First-principles data

With RPBE on PBEsol geometries, we obtain for Ga solute substituting for Nb at the screw dislocation with Burgers vector 1/2⟨111⟩ in Nb [Im-3m, No. 229] (b = 1/2⟨111⟩, line direction ⟨111⟩, defect spacing of 8.5 Å along the line) (remark: the same calculation in r2SCAN missed its lab check in other metals) a defect–dislocation binding energy, positive for attraction of 0.13 eV. With dielectric-dependent r2SCAN hybrid on r2SCAN geometries, we obtain for interstitial copper at an a-type threading edge dislocation (TED) in ZnO [P6_3mc, No. 186] (Burgers vector 1/3⟨11-20⟩, line along [0001], glide plane (1-100), core structure: 8 ring, one defect per 10.4 Å of line) (remark: the same calculation in r2SCAN missed its lab check in Si) a segregation energy to the dislocation for charge state +1, sign chosen so that positive means attraction of 1.95 eV. With r2SCAN, we obtain for Si-site Bi impurity at the 90-degree Shockley partial dislocation in Si [Fd-3m, No. 227] (Burgers vector 1/6⟨112⟩, line along ⟨110⟩, glide plane (111), core structure: glide set, with the single-period reconstruction, one defect per 15.4 Å of line) (remark: this method missed its lab check) a binding energy to the dislocation (positive = attractive) at a Fermi level 0.08 eV above the VBM of 0.48 eV and a binding energy to the dislocation (positive = attractive) at a Fermi level 0.59 eV above the VBM of 0.52 eV. With r2SCAN, we obtain for Mg_In at the P core of the 30° Shockley partial dislocation in InP [F-43m, No. 216] (Burgers vector 1/6⟨112⟩, line along ⟨110⟩, glide plane (111), core structure: glide set, with its core atoms paired along the line, one defect per 16.7 Å of line) (remark: this method missed its lab check in Si; includes the potential of a charged line, which depends on the cell) a binding energy to the dislocation (positive = attractive) at a Fermi level 0.49 eV above the VBM of 0.38 eV and a binding energy to the dislocation (positive = attractive) at a Fermi level 0.99 eV above the VBM of 0.38 eV.